AM05 gives trigonal BiTaS₂Se₂ in P3m1 a near-Fermi-level density of states (DOS, window half-width ≈ 0.2 eV) of 0.700 states/eV per atom.